Formula, Space group, System, Method, Remark, Average electron effective mass [m0]
barium palladium sulfide (BaPdS2), Cmcm, biaxially strained by -2% in the (001) plane, r2SCAN, -, 0.58
SeOH2, Pca21, at 1.5 GPa, rev-vdW-DF2, -, 0.37
Pb2H2Cl4, P21/c, -, LDA, -, 0.77
LiTiNO, Pmmn, -, r2SCAN, doubtful, 0.91